Simulation summary

According to ωB97M-V//ωB97X-D3(BJ), gaseous norbornadiene (name: bicyclo[2.2.1]hepta-2,5-diene) has a vertical ionization potential of 8.60 eV and an adiabatic ionization energy (AIE) of 8.15 eV.
At the r2SCAN+rVV10 level, the reaction O-H* + Ru(EtCp)2 → O-Ru(EtCp)* + EtCpH (Ru(EtCp)2 = bis(ethylcyclopentadienyl)ruthenium) at a full inhibitor layer of trimethoxy(propyl)silane (bound by Si(nPr)(OMe)3 + H* → SiC5H13O2* + CH4O; 1.8 per nm²) on H/O/TiN(111) with a full O layer on the next-layer N sites and an H:O ratio of 1:3, H sitting on O (supercell area of 1.62 nm²) (remark: not checked against measurements) shows a ΔE$_r$ for non-interacting reactants going to non-interacting products of 1.73 eV.
According to LAK ΔSCF on r2SCAN geometries, a Ga atom (with a share of the trapped electrons; neighbours O at 1.92, 1.92 and 1.93 Å; H at 2.15 Å; nearest metal Ga at 2.44 Å; 1.54 Å from the defect) at an O vacancy holding one H (charge -1; as H on metal; the missing O was bonded to 3 Ga; nearest metals Ga at 1.5 Å, Ga at 1.7 Å, Ga at 1.9 Å, Ga at 3.3 Å and Ga at 3.5 Å) in amorphous gallium-zinc oxide (5:1 Ga:Zn) (remark: not checked against measurements; a learned potential made the glass; metals trap two of the electrons, and in HSE06 such forms are almost never as stable as charge +1; without the cell's charged background, about 0.2 eV higher per unit of positive charge) has a core-electron binding energy shift ΔCEBE of Ga 2p from the Ga mean in the defect-free film of -0.48 eV.
According to PBE0-D3(BJ), gaseous Lu(NEt2)3 has a Lu-L bond length (L bound through N) of 2.134 Å, an intrinsic atomic orbital (IAO) charge of the central Lu atom of 1.10 e and an atoms-in-molecules (AIM) charge of the central Lu atom of 2.06 e.
At the LAK on r2SCAN geometries level, an In atom (bonded to 6 O at 2.16 to 2.23 Å) in amorphous-phase InGaZnO$_4$ (melt-quench model no. 2, without defects) (remark: such values missed their lab check, which had only other elements; a learned potential made the glass; the sign means little, as η is near 1) shows a ¹¹⁵In quadrupolar coupling constant C_Q of 72 MHz.
According to r²SCAN, polar orthorhombic (Pca21) Hf$_{0.5}$Zr$_{0.5}$O$_2$ with In on 3.12% of the cation sites and Ta on 3.12% of the cation sites (stress-free, one Hf$_{15}$Zr$_{15}$InTaO$_{64}$ SQS, monodomain, 1 = long axis, 3 = polarization direction with fluorite as the nonpolar reference) (remark: not checked against measurements) has a piezoelectric strain constant d$_{33}$ of -1.7 pm/V, a piezoelectric strain constant d$_{31}$ of -4.6 pm/V, a piezoelectric strain constant d$_{32}$ of -2.1 pm/V, a piezoelectric strain constant d$_{15}$ of -3.9 pm/V, a piezoelectric strain constant d$_{24}$ of 7.4 pm/V and a thin-film piezoelectric coefficient d33,f along c, substrate-clamped of -3.62 pm/V.
At the B3LYP-D4/C-PCM level, the second transition state in the aqueous cleavage of the Si-N bond of Si(NH2)3-N(SiH3)2 (a cluster model of silicon nitride) by acetic acid (3 further explicit waters, etchant at 1 mol/L, associative path; at this point: 3 H transfers) shows a silicon–nitrogen separation along the bond to the leaving group of 1.770 Å and a magnitude of the imaginary frequency ν‡ of 696 cm-1.
At the r²SCAN level, an O atom (bonded to 1 Ga and 3 Zn; 3.91 Å from the defect) at interstitial H (charge +1; as a hydroxyl; nearest metals Zn at 2.3 Å, Zn at 2.5 Å, Zn at 2.5 Å, In at 2.6 Å and Ga at 2.7 Å) in amorphous multicomponent oxide with In, Ga and Zn cations in a mole ratio of 1:1:4 (remark: such values missed their lab check; a learned potential made the glass) shows an oxygen-17 quadrupolar coupling C_Q of -2.83 MHz and a quadrupolar asymmetry parameter η$_Q$ of 0.45.
According to ωB97M-V/SMD//B3LYP-D4, the first transition state in the aqueous cleavage of the Si-N bond of Si(SiH3)(NH2)2-NHSiH3 (a cluster model of silicon-rich nitride) by water (helped by H3PO4) (3 further explicit waters, etchant at 1 mol/L, associative path; at this point: Si-O forms) has a Wiberg bond order (WBO) of the silicon–nitrogen bond to the leaving group of 0.76, an IAO atomic charge at the Si centre of 1.33 e, an IAO charge q(N) of the leaving atom of -1.16 e and a bond order (Wiberg) of the nascent Si–O bond of 0.12.
At the transition-state theory on optB88-vdW//r2SCAN+rVV10 level, the reaction [C4H9S]* + MoCl5 → Cl* + [C4H9S]MoCl4 at a full inhibitor layer of butanethiol (bound by BuSH + OH* → C4H9S* + H2O; 3.3 per nm²) on amorphous HfO$_2$ surface bearing 6.7 OH groups per nm² (1.19 nm² supercell, gas pressure 10 Pa) (remark: not checked against measurements; an unconfirmed saddle; in the adsorbed product the ligand only bridges to the surface; one patch of a glass that a learned potential made; with estimated vibrations) shows a lg(k$_{rev}$/s⁻¹), T = 400 °C of 8.4.
At the ωB97M-V//ωB97X-D3(BJ) level, MoHCl$_3$ → MoHCl$_2$ + Cl (gas phase) (remark: not checked against measurements) shows a BDE at 0 K of 3.82 eV.
According to HSE06 on r2SCAN+rVV10 geometries, wurtzite AlN containing 33.3 at.% gadolinium relative to total cations ((0001) thin film, in-plane biaxial strain 0%, one Al$_{32}$Gd$_{16}$N$_{48}$ quasirandom supercell, homogeneous ferroelectric switching along the path through the planar h-BN-like configuration) (remark: 4f levels left out) has a theoretical band-gap energy (at the transition state) of 2.6 eV.
According to PBEsol (partly with r2SCAN force constants) + T-matrix and Boltzmann transport, Ca replacing Si in 4H-SiC (4H, site Si_k, q = +1, 2S = 3, n$_{def}$ = 1 × 10²⁰ cm⁻³, no phonon-carrier scattering) (remark: the same calculation in r2SCAN missed its lab check on dopants that give free carriers; leaves out scattering by the defect's spin or reorientation; from a small supercell, whose images affect the defect strongly) has a mean rate of pure mass-difference scattering of phonons by defects at 2 THz of 0.016 ns⁻¹, a mean rate of pure mass-difference scattering of phonons by defects at 3 THz of 0.087 ns⁻¹, a mean rate of pure mass-difference scattering of phonons by defects at 4 THz of 0.32 ns⁻¹, a mean rate of pure mass-difference scattering of phonons by defects at 6 THz of 2.7 ns⁻¹, a mean rate of pure mass-difference scattering of phonons by defects at 8 THz of 21 ns⁻¹ and a mean rate of pure mass-difference scattering of phonons by defects at 12 THz of 18 ns⁻¹.
At the HSE06 level, polar orthorhombic (Pca21) HfO2 with La on 6.25% of the cation sites, Ce on 3.12% of the cation sites and compensating vacancies on 1.56% of the O sites (stress-free, one quasi-random Hf29La2CeO63 cell, single domain, axis 1 the long one and 3 along the polarization as counted from fluorite) (remark: not checked against measurements) shows a piezoelectric constant e$_{33}$ of -1.41 C/m², a piezoelectric constant e$_{31}$ of -1.77 C/m², a piezoelectric constant e$_{32}$ of -1.37 C/m², a piezoelectric constant e$_{15}$ of -0.34 C/m² and a piezoelectric constant e$_{24}$ of 0.50 C/m².
At the transition-state theory on RPBE//r2SCAN+rVV10 level, the etch step H2O2(g) → H2O (near the surface, with no covalent bond to it) + O (on its neighbour Si and a further Si), with the surface's Si-Si parted (the first reaction of H2O2 near the Si-Si back bond of (*Ge)(*Si)(*SiH)SiH; Ge in place of one of the site's Si neighbours) on Si(100)-(2×1) slab fully H-capped at the dimers, one H per dimer atom (cell area 1.18 nm²) (remark: r2SCAN+rVV10 missed its lab check on barriers; another bond may react more easily) shows a log10 of the reaction rate per free site (s⁻¹) from the gas at 1 Torr and 25 °C of -14.8, a log10 of the reaction rate per free site (s⁻¹) from the gas at 1 Torr and 250 °C of -7.5 and a log10 of the reaction rate per free site (s⁻¹) from the gas at 1 Torr and 600 °C of -3.3.
At the RPBE//r2SCAN+rVV10 level, the reaction OH(surface) + HF(g) → F(surface) + H2O(g) on hydroxylated β-Ga2O3(010), with 5.8 terminal OH and 5.8 bridging OH per nm², after replacing 0.7 OH per nm² by F (1.37 nm² cell) (remark: not checked against measurements) shows a mean energy change of the reaction on going from zero to this coverage of -0.51 eV.
According to r2SCAN ΔSCF on r2SCAN+rVV10 geometries, an N atom (in a molecule with no bond to the surface; bonded to H and 2 C; donating an H bond to O) of intact adsorbed imidazole on α-cristobalite SiO$_2$(101) surface with 4.9 single silanol groups per nm² (adsorbed at a surface density of 0.61 × 10¹⁴ per cm²) (remark: not checked against measurements) has a core-level N 1s binding-energy shift (relative to N bonded to H and 2 C in gaseous imidazole) of -0.48 eV, an initial-state part of the N 1s shift (relative to N bonded to H and 2 C in gaseous imidazole) of 0.34 eV and a final-state (screening) part of the N 1s shift (relative to N bonded to H and 2 C in gaseous imidazole) of -0.82 eV.
According to r²SCAN, charge-compensated Y-doped tetragonal HfO$_2$ (P42/nmc) with Y on 18.8% of cation sites and vacancies on 4.69% of O sites (relaxed lattice parameters and positions (zero stress), one Hf$_{26}$Y$_6$O$_{61}$ SQS, no configurational averaging) (remark: the tetragonal cell is distorted, and is tetragonal only on average; nearer to cubic than to tetragonal) has a smallest pseudocubic lattice constant of 5.120 Å, a pseudocubic lattice parameter b$_{pc}$, with a$_{pc}$ ≤ b$_{pc}$ ≤ c$_{pc}$ of 5.127 Å and a largest pseudocubic lattice parameter of 5.155 Å.
At the ωB97M-V/SMD//B3LYP-D4 level, the second intermediate in the aqueous cleavage of the Si-Si bond of SiH2(SiH3)-SiH3 (a cluster model of silicon) by NH2O⁻ (3 further explicit waters, etchant at 1 mol/L, associative path; at this point: with the bond broken and a new group on the center) shows a Si-Si WBO (bond to leaving group) of 0.04, an IAO atomic charge at the Si centre of 0.81 e, an IAO charge q(Si) of the leaving atom of -0.28 e and a Si–O Wiberg index for the newly created bond of 0.67.
According to PBE0-D3(BJ) on r2SCAN+rVV10 geometries, the reaction Si-C + H2O → Si-OH + H-C of one molecule with one Si-C bond in hydrogenated amorphous silicon carbonitride (SiCN:H) with 21% H (modelled as Si46N32C26H28) (at one 1.91 Å bond picked for a low product, with the attacked Si bonded to 2 N and 2 C, and the leaving C to 1 H and 3 Si at angles of 84°, 114° and 122° to the bond) (remark: not checked against measurements; the glass is a bond-switching model; this glass's gap and easiest reactions may be those of defects) has an energy of the molecular precursor state relative to the gas-phase molecule plus the empty glass of -0.64 eV.
According to PBE0-D3(BJ)//ωB97X-D3(BJ), BBr⁻ formation by electron attachment to gas-phase BHBr with loss of a neutral hydrogen atom (remark: not checked against measurements) has a thermochemical threshold at 0 K of 2.57 eV.
According to r2SCAN+rVV10 on r2SCAN geometries, one impact of a neutral 25 eV Ne atom on bare Cu(111) surface (incidence: normal, aim offset: 0.1 Å from the highest Cu, impact parameters: 0.10 Å (Cu, top) and 1.36 Å (Cu, 2.1 Å below top), slab: 0 K, frame: max. force on projectile) (remark: not checked against measurements; the pseudopotentials make the closest collision's repulsion too low; one trajectory, not a mean) has a P.E. w.r.t. the resting slab and a non-interacting projectile of 19.11 eV.
According to r2SCAN + spin-orbit coupling + Boltzmann transport with a constant mean free path, Ta$_3$B$_2$ (P4/mbm) (geometry optimized at the r²SCAN level) (remark: not checked against measurements) has a transverse Lorentz-force magnetoresistance Δρ/ρ (mean over three axes, B × MFP = 100 T nm) of 1.4 %, a transverse Lorentz-force magnetoresistance Δρ/ρ (mean over three axes, B × MFP = 1000 T nm) of 35 %, an orbital magnetoresistance with field parallel to current (average of three axes, B times mean free path = 100 T nm) of 0.38 % and an orbital magnetoresistance with field parallel to current (average of three axes, B times mean free path = 1000 T nm) of 6.2 %.
According to GGA-PBEsol, interstitial Zr in Al$_3$Zr (I4/mmm) (ZrAl3 prototype, tI16) (remark: the same calculation in r2SCAN missed its lab check on diffusion in compounds; its lowest form is Zr on Al's site plus Al interstitial; a lower path may exist) has a migration barrier along c of 4.12 eV, an activation energy for diffusion along c (formation + migration), stoichiometric crystal at 300 °C of 7.87 eV and a transition-state energy for migration along the c axis, referenced to the unreconstructed defect of 3.94 eV.
According to HSE06 on r2SCAN geometries, an H atom (neighbours In at 1.80 Å (which has 4 O); nearest O at 2.52 and 2.69 Å) at an O vacancy holding one H (charge +1; as H on metal; the missing O was bonded to 3 In and 1 Zn; nearest metals In at 1.9 Å, In at 2.5 Å, Zn at 2.6 Å, In at 2.7 Å and In at 3.3 Å) in amorphous multicomponent oxide with In, Ga and Zn cations in a mole ratio of 2:1:1 (remark: such values missed their lab check, which had only other elements; a learned potential made the glass; includes a lasting rearrangement of the glass) has a C_Q(²H) of 0.044 MHz and a quadrupolar asymmetry parameter η$_Q$ of 0.41.
According to r²SCAN, a vacancy of Ge in α-quartz GeO2 (P3121) (charge 0, atom: O with 2 O at 1.42 to 1.48 Å, part of the defect) has a net Bader charge on O in the ground state of -0.05 e and a defect-induced change in the Bader charge on oxygen of 1.21 e.
At the r2SCAN on HSE06 geometries level, an O–vacancy defect pair ($\mathrm{O_{C}}$–$\mathrm{v_{C}}$) in cubic diamond (C) (-2 charge state, spin-1, near-Cs symmetry) (remark: such values missed their lab check; not corrected for spin contamination) shows a spin-spin contribution to the zero-field splitting D of 3190 MHz and a magnitude of the zero-field splitting parameter E (spin-spin contribution only) of 248 MHz.
At the ωB97M(2)//PBE0-D3(BJ) level, the gas-phase reaction BH2(OiPr) → BH3 + Me2CO (remark: not checked against measurements; the saddle lies below the separated products) shows a ΔH^‡(298 K), single step of 187.6 kJ mol⁻¹.
According to optB88-vdW//rev-vdW-DF2, CCHCHCC(a) → CHCHCC(a) + C(a), IrAl(110), Al/Ir termination (remark: the same calculation in rev-vdW-DF2 missed its lab check; the barrier may be too low, as DFT didn't follow the whole path) has a barrier height from the adsorbed reactant to the transition state of 1.85 eV.
At the GGA-PBEsol level, ZrO$_2$ (Pca2₁) doped with Ge at 6.25% of the cation sublattice (relaxed lattice parameters and positions (zero stress), one Zr$_{30}$Ge$_2$O$_{64}$ SQS, no configurational averaging) (remark: not checked against measurements) shows a B$_{VRH}$ of 190 GPa and a modulus of rigidity (Hill average) of 90 GPa.
According to a collision-limit estimate on ωB97M-V//PBE0-D3(BJ), the gas-phase reaction La(tBu)3 → La(tBu)2 + tBu (remark: not checked against measurements) has a log10 of an upper bound on the high-pressure rate constant in s⁻¹ at 200 °C of -6.6, a log10 of an upper bound on the high-pressure rate constant in s⁻¹ at 300 °C of -1.9 and a log10 of an upper bound on the high-pressure rate constant in s⁻¹ at 400 °C of 1.3.
At the HSE06 level, an O vacancy near the Si(001)/SiO$_2$ boundary (model no. 2) (1.4 Å into the Si from interface 1, total charge 0, reaction: Si-Si + H2O → Si-OH + H-Si) (remark: one path at one site in one model; may include a change elsewhere in the stack; not checked against measurements) shows a relative energy of the initial state (zero: separated neutral site and H$_2$O gas molecule) of 0.05 eV, an apparent reaction barrier measured from the isolated neutral site and gaseous H$_2$O of 1.40 eV and a final-state energy relative to the isolated neutral site and gas-phase H$_2$O of 0.10 eV.